Calculations on the (11-20) surface of CdGa4As4S [#160] with HSE06, as a correction to r2SCAN+rVV10 yield a HSE06-calculated ionization energy (IE) of 5.32 eV and an E_vac − E_CBM (HSE06, most stable face) of 3.84 eV.

With HSE06, as a correction to r2SCAN+rVV10, we obtain for the (010) surface of double perovskite La2MgSnO6 a HSE06-calculated ionization energy (IE) of 7.09 eV and an E_vac − E_CBM (HSE06, most stable face) of 1.22 eV.

With HSE06, as a correction to r2SCAN+rVV10, we obtain for the (110) surface of rutile SnO2 [P42/mnm] a HSE06-calculated ionization energy (IE) of 9.21 eV and an E_vac − E_CBM (HSE06, most stable face) of 6.29 eV. In experiments on SnO2 (P42/mnm), the ionisation energy is 7.9 eV and the electron affinity is 4.9 eV.

Calculations on the (0001) surface of sodium lutetium sulfide [#166] with HSE06, as a correction to r2SCAN+rVV10 yield a HSE06-calculated ionization energy (IE) of 3.46 eV and an electron affinity χ calculated with HSE06 of 0.23 eV.

With HSE06, as a correction to r2SCAN+rVV10, we obtain for the (110) surface of zinc-blende aluminum nitride a HSE06-calculated ionization energy (IE) of 6.88 eV and an electron affinity χ calculated with HSE06 of 2.32 eV. Experiment gives AlN (P63mc) an ionisation energy of 9.5 eV (air-exposed epitaxial film, unchanged after sputter and anneal, synchrotron ARUPS) and an electron affinity of 1.9 eV.

With HSE06, as a correction to r2SCAN+rVV10, we obtain for the (010) surface of bismuth tantalate [#52] a HSE06-calculated ionization energy (IE) of 5.95 eV and an electron affinity χ calculated with HSE06 of 1.40 eV.

Calculations on the (10-10) surface of ordered Ga0.5Al0.5N [#156] with HSE06, as a correction to r2SCAN+rVV10 yield a HSE06-calculated ionization energy (IE) of 6.48 eV and an electron affinity χ calculated with HSE06 of 2.23 eV.

Calculations on the (100) surface of B1 lead telluride with HSE06, as a correction to r2SCAN+rVV10 yield a HSE06-calculated ionization energy (IE) of 4.89 eV and an E_vac − E_CBM (HSE06, most stable face) of 3.74 eV. Measurements on PbTe (Fm-3m) find an ionisation energy of 5 eV (sum of gap and electron affinity) and an electron affinity of 4.6 eV.

With HSE06, as a correction to r2SCAN+rVV10, we obtain for the (0001) surface of Pb4SnTeS4 [#160] (remark: about 0.3 eV less on a face of like energy) a HSE06-calculated ionization energy (IE) of 4.37 eV and an electron affinity χ calculated with HSE06 of 3.87 eV.

Calculations on the (110) surface of thallium cadmium tin telluride (Tl2CdSnTe4) [#121] (atoms: as cut) with HSE06, as a correction to r2SCAN+rVV10 yield a HSE06-calculated ionization energy (IE) of 3.58 eV and an electron affinity χ calculated with HSE06 of 3.14 eV.

With HSE06, as a correction to r2SCAN+rVV10, we obtain for the (11-20) surface of HoAgSeS [#156] (remark: 4f levels left out) a HSE06-calculated ionization energy (IE) of 5.61 eV and an electron affinity χ calculated with HSE06 of 2.82 eV.

Calculations on the (010) surface of wurtzite-stannite Cu2CdSiSe4 with HSE06, as a correction to r2SCAN+rVV10 yield a HSE06-calculated ionization energy (IE) of 5.55 eV and an electron affinity χ calculated with HSE06 of 3.94 eV.

With HSE06, as a correction to r2SCAN+rVV10, we obtain for the (010) surface of CaInBr3 [Cmcm] a HSE06-calculated ionization energy (IE) of 6.02 eV and an electron affinity χ calculated with HSE06 of 2.28 eV.

With HSE06, as a correction to r2SCAN+U+rVV10, we obtain for the (121) surface of ScCrO3 [Pnma] a HSE06-calculated ionization energy (IE) of 7.07 eV and an electron affinity χ calculated with HSE06 of 2.73 eV.

With HSE06, as a correction to r2SCAN+rVV10, we obtain for the (010) surface of wurtzite-derived beryllium silicon nitride a HSE06-calculated ionization energy (IE) of 7.58 eV and an E_vac − E_CBM (HSE06, most stable face) of 1.11 eV.

With HSE06, as a correction to r2SCAN+rVV10, we obtain for the (100) surface of Zn4P6ON12 [#217] a HSE06-calculated ionization energy (IE) of 7.28 eV and an E_vac − E_CBM (HSE06, most stable face) of 2.61 eV.